wurtzite Ga$_{0.75}$Sc$_{0.25}$N with oxygen substituted on 6.25% of anion sites and a compensating cation-vacancy concentration of 2.08% of cation sites (stress-free, one quasi-random Ga35Sc12N45O3 cell, uniform polarization reversal through the layered hexagonal structure) was studied in PBEsol, where its half of the polarisation reversal 2P_s along the c-axis equals 117.1 μC/cm².
AlN (wurtzite), Sc content 50% of cation sites (stress-free, one quasi-random Al24Sc24N48 cell, uniform polarization reversal through the layered hexagonal structure) was studied in r2SCAN+rVV10, where its half of the polarisation reversal 2P_s along the c-axis equals 79.3 μC/cm², its mean anion displacement relative to the cations equals 0.750 Å and its anion effective charge Z$_{eff}$ averaged over its displacement equals -3.15 e.
AlN (wurtzite), B content 16.7% of cation sites (stress-free, one quasi-random Al40B8N48 cell, uniform polarization reversal through the layered hexagonal structure) was studied in r2SCAN+rVV10, where its half of the polarisation reversal 2P_s along the c-axis equals 143.3 μC/cm², its mean anion displacement relative to the cations equals 1.150 Å and its anion effective charge Z$_{eff}$ averaged over its displacement equals -2.97 e.
Within LDA, GaN (wurtzite), Sc content 8.33% of cation sites ((0001) film at +2% biaxial strain, one quasi-random Ga44Sc4N48 cell, uniform polarization reversal through the layered hexagonal structure) is found to have a half of the polarisation reversal 2P_s along the c-axis of 124.5 μC/cm².
Within r2SCAN+rVV10, wurtzite AlN with B on 25% of the cation sites, with the dopants filling adjacent basal planes in turn (stress-free, Al36B12N48 cell, uniform polarization reversal through the layered hexagonal structure) is found to have a half of the polarisation reversal 2P_s along the c-axis of 147.9 μC/cm², a mean anion displacement relative to the cations of 1.216 Å and an anion effective charge Z$_{eff}$ averaged over its displacement of -2.97 e.
wurtzite GaN (stress-free, uniform polarization reversal through the layered hexagonal structure) was studied in PBEsol, where its half of the polarisation reversal 2P_s along the c-axis equals 133.7 μC/cm².
GaN (wurtzite), B content 8.33% of cation sites ((0001) film at 0% biaxial strain, one quasi-random Ga44B4N48 cell, uniform polarization reversal through the layered hexagonal structure) was studied in r2SCAN+rVV10, where its half of the polarisation reversal 2P_s along the c-axis equals 138.3 μC/cm², its mean anion displacement relative to the cations equals 1.253 Å and its anion effective charge Z$_{eff}$ averaged over its displacement equals -2.97 e.
wurtzite GaN with Sc on 33.3% of the cation sites ((0001) film at -3% biaxial strain, one quasi-random Ga32Sc16N48 cell, uniform polarization reversal through the layered hexagonal structure) was studied in r2SCAN+rVV10, where its half of the polarisation reversal 2P_s along the c-axis equals 131.6 μC/cm², its mean anion displacement relative to the cations equals 1.351 Å and its anion effective charge Z$_{eff}$ averaged over its displacement equals -2.88 e.
wurtzite AlN with Sc on 41.7% of the cation sites ((0001) film at +3% biaxial strain, one quasi-random Al28Sc20N48 cell, uniform polarization reversal through the layered hexagonal structure) was studied in r2SCAN, where its half of the polarisation reversal 2P_s along the c-axis equals 74.6 μC/cm².
Al$_{0.75}$Sc$_{0.25}$N (wurtzite), Ga content 16.7% of cation sites ((0001) film at +1% biaxial strain, one quasi-random Al28Sc12Ga8N48 cell, uniform polarization reversal through the layered hexagonal structure) was studied in r2SCAN, where its half of the polarisation reversal 2P_s along the c-axis equals 113.7 μC/cm².
Within r2SCAN+rVV10, ZnO (wurtzite), Mg content 66.7% of cation sites ((0001) film at 0% biaxial strain, one quasi-random Mg32Zn16O48 cell, uniform polarization reversal through the layered hexagonal structure) is found to have a half of the polarisation reversal 2P_s along the c-axis of 78.3 μC/cm², a mean anion displacement relative to the cations of 1.142 Å and an anion effective charge Z$_{eff}$ averaged over its displacement of -2.01 e.
GaN (wurtzite), Sc content 50% of cation sites ((0001) film at 0% biaxial strain, one quasi-random Ga24Sc24N48 cell, uniform polarization reversal through the layered hexagonal structure) was studied in r2SCAN+rVV10, where its half of the polarisation reversal 2P_s along the c-axis equals 100.7 μC/cm², its mean anion displacement relative to the cations equals 1.024 Å and its anion effective charge Z$_{eff}$ averaged over its displacement equals -3.10 e.
Al$_{0.75}$Sc$_{0.25}$N (wurtzite), Y content 8.33% of cation sites ((0001) film at +1% biaxial strain, one quasi-random Al32Sc12Y4N48 cell, uniform polarization reversal through the layered hexagonal structure) was studied in r2SCAN, where its half of the polarisation reversal 2P_s along the c-axis equals 103.0 μC/cm².
layer-ordered wurtzite AlN with Sc on 33.3% of cation sites, all in every second (0001) cation layer (stress-free, Al32Sc16N48 cell, uniform polarization reversal through the layered hexagonal structure) was studied in LDA, where its half of the polarisation reversal 2P_s along the c-axis equals 114.3 μC/cm².
Within PBEsol, hexagonal wurtzite AlN with a cation-site Zn fraction of 8.33% and an anion-site O fraction of 8.33% (stress-free, one quasi-random Al44Zn4N44O4 cell, uniform polarization reversal through the layered hexagonal structure) is found to have a half of the polarisation reversal 2P_s along the c-axis of 130.1 μC/cm².
Within LDA, wurtzite Al0.75Sc0.25N with Gd on 12.5% of the cation sites (stress-free, one quasi-random Al30Sc12Gd6N48 cell, uniform polarization reversal through the layered hexagonal structure) is found to have a half of the polarisation reversal 2P_s along the c-axis of 103.7 μC/cm².
Ga$_{0.75}$Sc$_{0.25}$N (wurtzite), Gd content 2.08% of cation sites (stress-free, one quasi-random Ga35Sc12GdN48 cell, uniform polarization reversal through the layered hexagonal structure) was studied in r2SCAN, where its half of the polarisation reversal 2P_s along the c-axis equals 119.7 μC/cm².
ZnO (wurtzite), Mg content 50% of cation sites ((0001) film at -1% biaxial strain, one quasi-random Zn24Mg24O48 cell, uniform polarization reversal through the layered hexagonal structure) was studied in LDA, where its half of the polarisation reversal 2P_s along the c-axis equals 87.4 μC/cm².
GaN (wurtzite), Gd content 16.7% of cation sites ((0001) film at -2% biaxial strain, one quasi-random Ga40Gd8N48 cell, uniform polarization reversal through the layered hexagonal structure) was studied in LDA, where its half of the polarisation reversal 2P_s along the c-axis equals 132.5 μC/cm².
Within r2SCAN+rVV10, ZnO (wurtzite), Mg content 8.33% of cation sites (stress-free, one quasi-random Zn44Mg4O48 cell, uniform polarization reversal through the layered hexagonal structure) is found to have a half of the polarisation reversal 2P_s along the c-axis of 84.8 μC/cm², a mean anion displacement relative to the cations of 1.242 Å and an anion effective charge Z$_{eff}$ averaged over its displacement of -2.00 e.
Within LDA, AlN (wurtzite), Gd content 33.3% of cation sites ((0001) film at +1% biaxial strain, one quasi-random Al32Gd16N48 cell, uniform polarization reversal through the layered hexagonal structure) is found to have a half of the polarisation reversal 2P_s along the c-axis of 102.9 μC/cm².
AlN (wurtzite), B content 4.17% of cation sites ((0001) film at -1% biaxial strain, one quasi-random Al46B2N48 cell, uniform polarization reversal through the layered hexagonal structure) was studied in r2SCAN, where its half of the polarisation reversal 2P_s along the c-axis equals 141.6 μC/cm².
Ga$_{0.75}$Sc$_{0.25}$N (wurtzite), Gd content 8.33% of cation sites (stress-free, one quasi-random Ga32Sc12Gd4N48 cell, uniform polarization reversal through the layered hexagonal structure) was studied in LDA, where its half of the polarisation reversal 2P_s along the c-axis equals 115.1 μC/cm².
GaN (wurtzite), B content 4.17% of cation sites ((0001) film at -3% biaxial strain, one quasi-random Ga46B2N48 cell, uniform polarization reversal through the layered hexagonal structure) was studied in PBEsol, where its half of the polarisation reversal 2P_s along the c-axis equals 149.0 μC/cm².
Within r2SCAN+rVV10, Al$_{0.67}$Sc$_{0.33}$N (wurtzite), Y content 8.33% of cation sites ((0001) film at +3% biaxial strain, one quasi-random Al28Sc16Y4N48 cell, uniform polarization reversal through the layered hexagonal structure) is found to have a half of the polarisation reversal 2P_s along the c-axis of 76.8 μC/cm², a mean anion displacement relative to the cations of 0.739 Å and an anion effective charge Z$_{eff}$ averaged over its displacement of -3.16 e.
Within r2SCAN+rVV10, wurtzite AlN with Sc on 25% of the cation sites, with the dopants filling whole columns along c (stress-free, Al36Sc12N48 cell, uniform polarization reversal through the layered hexagonal structure) is found to have a half of the polarisation reversal 2P_s along the c-axis of 116.6 μC/cm², a mean anion displacement relative to the cations of 1.091 Å and an anion effective charge Z$_{eff}$ averaged over its displacement of -2.99 e.
Within LDA, Al$_{0.83}$Sc$_{0.17}$N (wurtzite), Gd content 16.7% of cation sites (stress-free, one quasi-random Al32Sc8Gd8N48 cell, uniform polarization reversal through the layered hexagonal structure) is found to have a half of the polarisation reversal 2P_s along the c-axis of 108.7 μC/cm².
AlN (wurtzite), Ga content 33.3% of cation sites (stress-free, one quasi-random Al32Ga16N48 cell, uniform polarization reversal through the layered hexagonal structure) was studied in r2SCAN+rVV10, where its half of the polarisation reversal 2P_s along the c-axis equals 135.6 μC/cm², its mean anion displacement relative to the cations equals 1.218 Å and its anion effective charge Z$_{eff}$ averaged over its displacement equals -2.97 e.
Within LDA, wurtzite AlN with Gd on 16.7% of the cation sites ((0001) film at -2% biaxial strain, one quasi-random Al40Gd8N48 cell, uniform polarization reversal through the layered hexagonal structure) is found to have a half of the polarisation reversal 2P_s along the c-axis of 132.9 μC/cm².
Within r2SCAN+rVV10, Al$_{0.75}$Sc$_{0.25}$N (wurtzite), Y content 16.7% of cation sites ((0001) film at +1% biaxial strain, one quasi-random Al28Sc12Y8N48 cell, uniform polarization reversal through the layered hexagonal structure) is found to have a half of the polarisation reversal 2P_s along the c-axis of 93.1 μC/cm², a mean anion displacement relative to the cations of 0.940 Å and an anion effective charge Z$_{eff}$ averaged over its displacement of -3.06 e.
charge-compensated wurtzite Ga$_{0.75}$Sc$_{0.25}$N with 4.17% of the cation sites and 4.17% of the N sites vacant (stress-free, one quasi-random Ga34Sc12N46 cell, uniform polarization reversal through the layered hexagonal structure) was studied in r2SCAN+rVV10 (remark: includes an atom's hop to another site), where its half of the polarisation reversal 2P_s along the c-axis equals 121.4 μC/cm², its mean anion displacement relative to the cations equals 1.274 Å and its anion effective charge Z$_{eff}$ averaged over its displacement equals -2.94 e.
layer-ordered wurtzite AlN with Y on 8.33% of cation sites, all in every second (0001) cation layer (stress-free, Al44Y4N48 cell, uniform polarization reversal through the layered hexagonal structure) was studied in r2SCAN, where its half of the polarisation reversal 2P_s along the c-axis equals 127.3 μC/cm².